## short-circuited WSi2(001)/HfO2(001)/WSi2(001) capacitor with a ferroelectric Pca2_1 film and Si-terminated electrodes, 8 cation planes thick, tetragonal WSi2 strained to fit the film, abrupt single-domain model, polarization counted from cubic fluorite, at the interface that the polarization points away from
r2SCAN+rVV10 results
remark: not checked against measurements
areal density of contacts from the film's O to the electrode's Si: 7.6 per nm²
shortest length of contacts from the film's O to the electrode's Si: 1.66 Å
mean length of contacts from the film's O to the electrode's Si: 1.69 Å
areal density of contacts from the film's O to the electrode's W: 1.9 per nm²
shortest length of contacts from the film's O to the electrode's W: 2.37 Å
mean length of contacts from the film's O to the electrode's W: 2.37 Å

## non-crystalline In–Ga–Zn oxide with [In]:[Ga]:[Zn] = 5:1:3, Zn atom (bonded to 5 O; 3.83 Å from the defect) at an O vacancy holding one H (charge +1; as H on metal; the missing O was bonded to 3 In and 1 Ga; nearest metals Ga at 1.8 Å, In at 2.2 Å, In at 2.3 Å, In at 2.3 Å and In at 3.4 Å)
r2SCAN results
remark: such values missed their lab check; a learned potential made the glass
quadrupole coupling C_Q of ⁶⁷Zn: -8.0 MHz
field-gradient asymmetry η: 0.70